Simulation summary

TaTi₂HfO₈ in Pmmm (constrained to the HfTi₂VO₈ lattice) was studied in revTPSS (remark: doubtful), where its density of states within about 0.4 eV of the Fermi energy equals 0.312 states/eV per atom.

Within AM05, MoWTa₂Se₈ in Pmm2 (+3.6% equibiaxial strain in (010)) (remark: doubtful) is found to have a density of states within about 0.4 eV of the Fermi energy of 0.462 states/eV per atom.

Within PBEsol+SOC, Sn₃Ag₅Ni₄ in P3m1 (pressurized to 6 GPa) is found to have a density of states within about 0.4 eV of the Fermi energy of 0.495 states/eV per atom.

Within GFN1-xTB (tight binding), Pt₂MoTaSe₈ in P6̄m2 (uniaxial strain ∥ [11̄00]: +1.6%, transverse dimensions constant) (remark: doubtful: it relaxed to a cell whose proportions differ from the given one's by over 8%) is found to have a density of states within about 0.4 eV of the Fermi energy of 0.707 states/eV per atom, a strain energy of 1.040 meV per atom and a uniaxial stress σ (positive in tension) of 1.204 GPa.